## (0001) face of beta-Si3N4 carrying 6.0 OH and 6.0 NH groups per square nanometer, etch step (*N)SiF3 + HF(g) → *NH + SiF4(g) (HF breaking the last Si-N back bond, with a neighbouring group of the surface as the proton's relay; once the site has reacted with 2 HF), lateral cell size: 1.50 nm²
r2SCAN+rVV10 results
remark: this method missed its lab check on barriers; a lower path may exist; the surface is metastable, as it has a lower form
energy barrier from the adsorbed reactants to the transition state: 1.96 eV
E_TS (relative to separated reactants): 1.29 eV
backward barrier from the surface-bound products: 2.24 eV